{"compound": "Ag8TeSe3", "space_group": "P1", "method": "HSE06", "remark": "doubtful: it includes the strain energy of another functional's geometry", "energy of mixing from Ag2Te and Ag2Se in the P212121 structure [meV/atom]": 3.191}